Calculated properties

compound & space group & system & theory & enthalpy of solution of Sr [eV] & solution energy of Sr at the solubility limit [eV] & ΔV per Sr atom [Å^3] \\
\hline
N$_{9}$ScTi$_{9}$ & P-1, no. 2 & dilute solid solution of strontium & r²SCAN & 3.40 & 3.40 & 12.2 \\
Hf5ZrN5 & C2/m & dilute Sr solute & r²SCAN & 2.17 & 2.17 & 8.5 \\
Hf2Ti2N3 & C2/m & dilute Sr solute & r²SCAN & 2.57 & 2.57 & 8.8 \\
AlB2-type B$_{2}$Nb & - & dilute solid solution of strontium & r²SCAN & 2.31 & 3.36 & 9.5 \\
GaRu$_{4}$Zr$_{3}$ & P4/mmm, no. 123 & dilute solid solution of strontium & PBEsol & 2.18 & 2.20 & 13.0 \\
MgNZr$_{2}$ & R-3m, no. 166 & dilute solid solution of strontium & r²SCAN & 1.58 & 2.08 & 9.4 \\
C$_{3}$TaTi$_{2}$ & Pnma, no. 62 & dilute solid solution of strontium & r²SCAN & 4.97 & 5.25 & 13.0 \\
Hf$_{5}$N$_{5}$Sc & C2/m, no. 12 & dilute solid solution of strontium & r²SCAN & 2.39 & 2.39 & 9.4 \\